DFT results

formula  space group  case  theory  remark  result
H_i defect in amorphous Ga-Zn oxide, cation ratio Ga:Zn = 2:1  -  168-atom sample no. 4  DD-PBE0 + transition-state theory with r2SCAN prefactors  a learned potential made the glass; the activation energy is too high, to judge by measurements  log10 of the effective defect diffusivity in cm²/s at 100 °C, Fermi level at the conduction band minimum, including trapping at charge -1 -27.4; log10 of the effective defect diffusivity in cm²/s at 200 °C, Fermi level at the conduction band minimum, including trapping at charge -1 -21.6; log10 of the effective defect diffusivity in cm²/s at 300 °C, Fermi level at the conduction band minimum, including trapping at charge -1 -17.9; log10 of the effective defect diffusivity in cm²/s at 400 °C, Fermi level at the conduction band minimum, including trapping at charge -1 -15.2
o-HfO2  No. 29  interstitial chromium (Cr_i)  r2SCAN with HSE06 band edges  a lower state may be missing; a charge may not be stable; such peaks were too low in GaN  luminescence band maximum for radiative capture of a hole by the defect with charge +2 2.55 eV
Cu  No. 225  freestanding nanowire (growth direction [111], diameter 0.99 nm), 42 atoms per repeat  r²SCAN  not checked against measurements  formation energy per atom relative to the parent bulk crystal at 0 K 0.560 eV/atom; effective surface energy γ_eff at 0 K (excess energy per nominal area) 1.95 J/m²
phosphosilicate glass with one P to eight Si (modelled as Si32P4O74)  -  reaction P=O + NH3 → P(NH2)-OH of one molecule with one P=O bond, mean over 3 typical bonds  r2SCAN on r2SCAN+rVV10 geometries  barely checked against measurements; the glass is a bond-switching model; probably about 0.2 eV too low, to judge by coupled cluster on molecules  transition-state energy relative to the gas-phase molecule and pristine glass 1.70 eV
the gas-phase dissociative ionization e⁻ + SnHEt → SnH + C2H5⁺ + 2 e⁻  -  -  B2GP-PLYP-D3(BJ)//ωB97X-D3(BJ)  not checked against measurements  thermochemical reaction threshold ΔE(0 K) 10.19 eV
adsorbed Ni atom on Al-terminated NiAl(111) (CsCl type)  -  ideal cut, lowest-energy termination  r²SCAN  not checked against measurements; this ideal face wouldn't be stable in equilibrium  attempt frequency (Vineyard) 10 THz; abs(ν_imag) at the saddle point 2.3 THz
isolated neutral Co–Xe diatomic system  -  lowest electronic state found  scalar-relativistic r2SCAN  -  highest occupied orbital eigenvalue ε_H at 0.7 Å -2.13 eV; highest occupied orbital eigenvalue ε_H at 0.8 Å -3.58 eV; highest occupied orbital eigenvalue ε_H at 0.9 Å -4.26 eV; highest occupied orbital eigenvalue ε_H at 1 Å -4.49 eV; highest occupied orbital eigenvalue ε_H at 1.1 Å -5.09 eV; highest occupied orbital eigenvalue ε_H at 1.2 Å -5.73 eV
amorphous SiO2 surface with an OH density of 4.1 nm⁻²  -  reaction O-H* + Ru(EtCp)2 → O-Ru(EtCp)* + EtCpH (Ru(EtCp)2 = bis(ethylcyclopentadienyl)ruthenium) at a full inhibitor layer of hexamethyldisilazane (bound by SiMe3(NHSiMe3) + H* → SiC3H9* + SiC3H11N; 2.8 per nm²), 1.45 nm² cell, gas at 10 Pa  transition-state theory on ωB97M-V//r2SCAN+rVV10  not checked against measurements; from a constrained structure, not a true saddle; one patch of a glass that a learned potential made; the final products' energy is unknown; the slab has a lower form; with estimated vibrations  base-10 logarithm of the per-site net rate in s⁻¹ at 150 °C, assuming no competing reactions -64.8; base-10 logarithm of the per-site net rate in s⁻¹ at 250 °C, assuming no competing reactions -53.0; base-10 logarithm of the per-site net rate in s⁻¹ at 350 °C, assuming no competing reactions -45.0
Si(100)-(2×1) slab with one OH at the same end of every dimer in a row and one H at the opposite end  -  O atom (in O3Ru; bonded to Ru, and to Si of the surface; accepting an H bond from O) of reacted RuO4 (split into O2Ru (on Si) and 2 × O (on Si)), coverage 0.85 per nm²  r2SCAN ΔSCF on r2SCAN+rVV10 geometries  not checked against measurements; other products may be lower; less sure, as electrons probably drifted into a level that the hole pulls down  O 1s XPS chemical shift referenced to the O atom bonded to Ru in the free RuO4 molecule -4.92 eV; O 1s BE shift due to final-state effects, referenced to O bound to Ru in RuO4 vapor -1.73 eV
amorphous InGaZnO4 (cooled at 3 K/ps)  -  Ga atom (neighbours O at 1.82, 1.86, 1.87 and 1.90 Å; nearest metal Zn at 2.98 Å; 4.54 Å from the defect) at an O vacancy (charge +1; the missing O was bonded to 1 Ga and 2 Zn; nearest metals Ga at 1.8 Å, Zn at 2.1 Å, Zn at 2.1 Å, Zn at 3.2 Å and Zn at 3.5 Å)  HSE06 on r2SCAN geometries  a learned potential made the glass; this form is never the stable one in HSE06  l = 0 component of the spin population in the atom's PAW augmentation sphere 0.004 electrons; p contribution to the atom's net spin in its projector augmented-wave (PAW) sphere 0.003 electrons; d-projected spin population within the atomic PAW sphere 0.001 electrons
gas-phase reaction Zn(dmae)2 → Zn(dmae) + dmae  -  dmae: 2-dimethylaminoethoxo  PBE0-D3(BJ)  not checked against measurements  bond dissociation enthalpy, ΔH_298 382.5 kJ/mol; reaction entropy at 298 K and 1 bar 222 J/(mol K)
clean TiN(100) slab  -  N atom (bonded to 2 C and Ta, and to Ti of the surface; one of 3 alike) of intact adsorbed Ta(NMe2)5, coverage 0.86 per nm²  r2SCAN ΔSCF on r2SCAN+rVV10 geometries  not checked against measurements  core-level N 1s binding-energy shift (relative to N bonded to 2 C and Ta in gaseous Ta(NMe2)5, 1.44, 1.45 and 2.03 Å from its heavy neighbours, after adding the adsorbate-free surface's work function) -1.10 eV; initial-state part of the N 1s shift (relative to N bonded to 2 C and Ta in gaseous Ta(NMe2)5, 1.44, 1.45 and 2.03 Å from its heavy neighbours, after adding the adsorbate-free surface's work function) 0.74 eV; final-state (screening) part of the N 1s shift (relative to N bonded to 2 C and Ta in gaseous Ta(NMe2)5, 1.44, 1.45 and 2.03 Å from its heavy neighbours, after adding the adsorbate-free surface's work function) -1.84 eV
bimolecular gas-phase addition step SiH4 + WOF4 → W(SiH3)(OH)F4  -  -  ωB97M-V//ωB97X-D3(BJ)  not checked against measurements  enthalpy change of the reaction at 298 K 108.2 kJ/mol; ΔG_rxn (100 °C, 1 bar) 153.5 kJ/mol; ΔG_rxn (200 °C, 1 bar) 165.8 kJ/mol; ΔG_rxn (300 °C, 1 bar) 177.9 kJ/mol; ΔG_rxn (400 °C, 1 bar) 189.8 kJ/mol
isolated neutral Al–Au diatomic system  -  lowest electronic state found, relative to the separate atoms  scalar-relativistic LDA  not checked against measurements  two-body interaction energy at 0.6 Å separation 827.9 eV; two-body interaction energy at 0.7 Å separation 490.0 eV; two-body interaction energy at 0.8 Å separation 302.8 eV; two-body interaction energy at 0.9 Å separation 191.2 eV; two-body interaction energy at 1 Å separation 120.4 eV; two-body interaction energy at 1.1 Å separation 75.37 eV
perovskite SrTiO3 supercell of 8 formula units with 1 Sr replaced by Bi and another 1 by Li  -  lowest arrangement found, stress-free, space group Pmm2, pseudocubic axes a ≤ b ≤ c  DFT-LDA  not checked against measurements; its symmetry isn't settled  lattice constant a 3.832 angstrom; cell parameter along the b axis 3.856 angstrom; unit-cell edge length c 3.891 angstrom; V/Z 57.49 Å³; average bond angle at the anions bridging octahedra 167.0 deg
gas-phase reaction Si(CH3)3(N(C(CH3)(NCH(CH3)2))(CH(CH3)2)) → CH3CH(CH3)NC(CH3)NC(CH3)CH3 + SiH(CH3)3  -  -  r2SCAN-D4//PBE0-D3(BJ)  the same calculation in ωB97M-V missed its lab check on main-group barriers  ΔH‡ at 298 K for one step 207.9 kJ/mol
gas-phase silylation SiH(N(CH3)2)3 + SiH4 → CH3N(CH3)Si(N(CH3)2)(SiH3)N(CH3)CH3 + H2  -  -  transition-state theory with Eckart tunneling on PBE0-D3(BJ)//ωB97X-D3(BJ)  not checked against measurements  common logarithm of the high-pressure limiting rate coefficient in cm³ molecule⁻¹ s⁻¹ at 100 °C -49.3; common logarithm of the high-pressure limiting rate coefficient in cm³ molecule⁻¹ s⁻¹ at 200 °C -42.0; common logarithm of the high-pressure limiting rate coefficient in cm³ molecule⁻¹ s⁻¹ at 300 °C -37.0; common logarithm of the high-pressure limiting rate coefficient in cm³ molecule⁻¹ s⁻¹ at 400 °C -33.5
HfO2:Ca (Pca2₁, 3.12% cation-site substitution, 1.56% of O sites vacant for charge balance)  -  (001) film at -3% biaxial strain, one quasi-random Hf31CaO63 cell  r2SCAN+rVV10  -  density 10.685 g cm⁻³; effective polar optical phonon frequency 333 cm⁻¹
attack of OH⁻ on Si(CH2SiH3)2(OH)-CH2SiH3 (a cluster representing SiC or SiCO) with Si–C cleavage in water  -  3 further explicit waters, etchant at 1 mol/L, associative path  r2SCAN-D4/SMD//B3LYP-D4  this method missed its lab check  Gibbs free energy barrier at 25 °C (largest rise from the reactants or any preceding minimum) 124.5 kJ/mol; log10 k (Eyring, per bond, k in s⁻¹, 25 °C, 1 M etchant) -9.0
4H-SiC(0001), with one OH on each top Si atom  -  reaction O-H* + Ru(tmm)(CO)3 → O-Ru(CO)3(tmm·H)* (Ru(tmm)(CO)3 = tricarbonyl(trimethylenemethane)ruthenium), 0.98 nm² cell  rev-vdW-DF2//r2SCAN+rVV10  not checked against measurements; on the hexagonally stacked one of this polytype's two terraces  E(adsorbed products) − E(separated reactants), with the surface annealed 0.81 eV
a Si dangling bond (backed by three Si) near the interface of Al2O3 on Si(001)  -  0.5 Å into the Si from interface 2, the lower (001) face of Si against Al2O3, total charge 0, reaction: Si• + H2O → Si-OH + H  r2SCAN+rVV10  one path at one site in one model; the released atom ends up bonded, not free; the start was held apart, and is no minimum; the path dips below its start; not checked against measurements  initial-state energy, E_IS, with the lone neutral dangling bond and H2O in the gas phase as the energy zero -0.39 eV
binding of HF to [ReO2F3(HF)] in water to give [ReOF5(H2O)]  -  -  r2SCAN-D4/SMD//B3LYP-D4 with no outer waters  not checked against measurements, and ωB97M-V/SMD's mean absolute error on binding constants is 8.1 log units  logarithmic equilibrium constant log K at 25 °C -10.5
monoclinic ZrO2  -  substitutional copper impurity at the zirconium site (Cu_Zr), charge +2, spin 3/2, about C1 symmetry, nucleus: O with 2 Zr at 2.08 to 2.11 Å and 1 O at 2.28 Å, 2.73 Å from the atom with the most spin  DD-PBE0 on HSE06 geometries  a lower, rearranged state exists; the ground state is unsure  ¹⁷O isotropic hyperfine coupling constant -14.3 MHz; electron–nuclear dipolar coupling constant T for ¹⁷O (A∥ = A_iso + 2T) -36.7 MHz; oxygen-17 quadrupole coupling constant (QCC) -11.6 MHz; Voronoi spin population of the atom 0.715 electrons
AlN(10-10) slab with a single H adsorbed on every top-layer N and a single NH2 on every top-layer Al  -  band of the bend of NH bonded to three Al (the 4th highest in wavenumber of 4 such; one mode per cell) at the reacting site after the step N-H* + SiMe3(NMe2) → N-SiMe3* + HNMe2, 0.9 nm² cell  GGA-PBEsol  the product may have lower forms  harmonic frequency 871 cm⁻¹